First-principles data

Within r2SCAN, a neutral S-on-Se antisite in Y8CSe3S4 (R-3m) (32-atom cell) is found to have a N(E) within ~0.4 eV of E_F of 0.338 states/eV per atom.
Mo substituting for Zr (next to 12 Cr, 3 Ta and 1 Zr) in Zr3TaCr8 (Cm) (1 in 9) was studied in MS-B86bl, where its N(E) within ~0.4 eV of E_F equals 0.776 states/eV per atom.